crystal, system, functional, remark, result
amorphous MoO3 with 4.1 OH/nm² (model of the native oxide on Mo), "Mo(C6H6)2 adsorbed, 1.46 nm² cell", r2SCAN+rVV10, one patch of a glass that a learned potential made, "shortest Mo–O distance between the molecule and the surface (Mo in the molecule, O in the surface) 2.05 Å; max. Δd/d_0 of the molecule's Mo-C bonds on adsorption 5 %; total Bader charge of the adsorbed molecule 1.71 e"
a-Al2O3 slab with 7.2 surface OH per nm², "MoO2Cl2 adsorbed on a full inhibitor layer of trimethoxy(phenyl)silane (bound by SiPh(OMe)3 + H* → SiC8H11O2* + CH4O; 1.8 per nm²), less one molecule per cell,, 1.11 nm² cell", r2SCAN+rVV10, one patch of a glass that a learned potential made; the slab has a lower form, "shortest Mo–O distance between the molecule and the surface (Mo in the molecule, O in the surface) 2.18 Å; Δz of the precursor's Mo from the undisturbed layer's top heavy atom, positive above it -1.2 Å; total Bader charge of the adsorbed molecule -0.15 e"
0.50 ML O/Mo(110) in the (2×1) phase (3-fold hollow sites), "MoCl5 adsorbed, 1.12 nm² cell", r2SCAN+rVV10, includes a rearrangement of the surface; the adsorbed molecule has a nearly broken bond, "shortest Mo–O distance between the molecule and the surface (Mo in the molecule, O in the surface) 1.98 Å; shortest Cl–Mo distance between the molecule and the surface (Cl in the molecule, Mo in the surface) 2.51 Å; max. Δd/d_0 of the molecule's Mo-Cl bonds on adsorption 26 %; total Bader charge of the adsorbed molecule -0.74 e"
a-SiO2 slab with 4.1 surface OH per nm², "MoO2Cl2 adsorbed on a full inhibitor layer of (dimethylamino)dimethyl(octyl)silane (bound by SiMe2(nOct)(NMe2) + H* → SiC10H23* + C2H7N; 2.8 per nm²), less one molecule per cell,, 1.45 nm² cell", r2SCAN+rVV10, one patch of a glass that a learned potential made; the reference layer relaxed to a lower form; the slab has a lower form, "shortest Mo–O distance between the molecule and the surface (Mo in the molecule, O in the surface) 2.52 Å; Δz of the precursor's Mo from the undisturbed layer's top heavy atom, positive above it -5.7 Å; total Bader charge of the adsorbed molecule -0.04 e"